{"compound": "K3ScF6", "space_group": "C2/m", "method": "r2SCAN", "conduction-band effective mass [m0]": 0.60}